First-principles data

Hg2 O4 W1 [#15] by r2SCAN+rVV10 → shear modulus 20 GPa, elastic modulus 56 GPa
NaMnFeF7 [C2/c] by r2SCAN+U → density ρ 3.13 g/cm3
F4 O4 P2 Sr1 [#15] by r2SCAN+rVV10 → calculated band gap Eg 6.43 eV
B2 C2 Hf2 Ta1 [#71] by DFT (PBE) → density ρ 12.41 g/cm3, E_coh per atom 7.35 eV atom⁻¹, DOS(EF) 0.36 per eV per atom
K1 O1 Sb1 [#11] by vdW-DF3-opt2 → calculated band gap Eg 0.00 eV
Tl2HfSe3 [P21/m] by r2SCAN meta-GGA → formation energy from the elements -1.04 eV atom⁻¹
Ni3 O5 Si1 [#162] by r2SCAN+U → formation energy from the elements -1.72 eV atom⁻¹
Fe4 Ni1 P1 [#164] by r2SCAN meta-GGA → volume 11.2 Å^3/atom
DyNi4P2 [P42/mnm] by DFT (PBE) (remark: 4f levels left out) → calculated band gap Eg 0.00 eV
Rh1 Si1 [#14] by r2SCAN meta-GGA → density ρ 8.24 g/cm3, energy relative to competing phases 24 meV atom⁻¹, E_coh per atom 5.88 eV atom⁻¹, DOS(EF) 0.07 per eV per atom; vs experiment: Rh1 Si1 (cubic, P213): density = 8.51 g/cm³
layered double perovskite Cs₄MnSb₂Cl₁₂ by r2SCAN+U+rVV10 → volume 30.7 Å^3/atom
Ag1 Ga1 I4 [#14] by r2SCAN+rVV10 → net magnetic moment μ 0.00 μB/atom
Mg2 Pd1 Sb1 [#225] by r2SCAN+rVV10 → formation energy from the elements -0.35 eV atom⁻¹
Tc2OsBe3 [P63/mmc] by r2SCAN meta-GGA → volume 11.0 Å^3/atom
Co3 Cu2 Mg1 O8 [#166] by r2SCAN meta-GGA (remark: the magnetic order is undecided) → net magnetic moment μ 0.21 μB/atom
Bi2 I3 In1 O3 [#59] by r2SCAN+rVV10 → density ρ 7.27 g/cm3, energy relative to competing phases 32 meV atom⁻¹, E_coh per atom 3.46 eV atom⁻¹